a-Si3N4 with 4.3 NH2/nm² and 4.3 NH/nm², reaction N-H* + Ti(NMe2)4 → N-Ti(NMe2)3* + HNMe2 (Ti(NMe2)4 = tetrakis(dimethylamido)titanium) at a full inhibitor layer of acetic acid (bound by AcOH + NH2* → C2H3O2* + NH3; 4.3 per nm²), cell footprint 1.16 nm², gas pressure set to 10 Pa by transition-state theory on r²SCAN+rVV10 (remark: not checked against measurements; its edge-sharing tetrahedra may be unusually reactive; one patch of a glass that a learned potential made; the slab has a lower form; with estimated vibrations) -> Arrhenius activation energy at 250 °C, relative to the adsorbed state 1.39 eV, log10(ν / s⁻¹) of the reaction out of the adsorbed state at 250 °C 10.2, log10 of the first-order rate constant for reaction of the adsorbed species, in s⁻¹, at 250 °C -3.2, log10 of the reverse rate constant in s⁻¹ at 250 °C 12.2, decadic logarithm of the reaction probability per incident molecule at 250 °C -14.7
gaseous GeCl3(NHtBu)⁻, doublet, anion of: (tert-butylamino)trichlorogermane by ωB97X-D3(BJ) -> ZPE correction 3.853 eV
N segregated at the Σ7 (21-30)[0001] symmetric tilt grain boundary in hcp Ru, one solute per 0.61 nm² of boundary area by DFT (PBEsol) (remark: only its sign in r2SCAN was checked against measurements; a lower, rearranged form isn't counted; the host has moments that may be an artifact) -> Δ(2γ_int) per solute atom in the Rice-Wang model, solute in the as-cleaved position (negative = embrittling) -0.50 eV
Cu3SbS4 (Pmn21), r2SCAN structure, axes c < b < a by LAK (remark: its Fermi surface is small, so slight doping could change this greatly; it has a gap, or nearly one, in some functional, so may be no metal) -> Fermi velocity averaged over the Fermi surface 3.04 ×10⁵ m/s